Simulation summary

ZnTe/CdS0.625Te0.375 on ZnTe(001) by HSE06+SOC → conduction-band offset (second layer minus the first layer) -1.172 eV, valence-band offset (first layer minus the second layer) 0.467 eV, theoretical band gap of the first layer 1.989 eV, theoretical band gap of the second layer 1.284 eV
AlAs0.0625P0.9375/Al0.5625Ga0.4375P on AlAs0.0625P0.9375(001) by HSE06+SOC → conduction-band offset (second layer minus the first layer) 0.214 eV, valence-band offset (first layer minus the second layer) -0.232 eV, theoretical band gap of the first layer 2.207 eV, theoretical band gap of the second layer 2.188 eV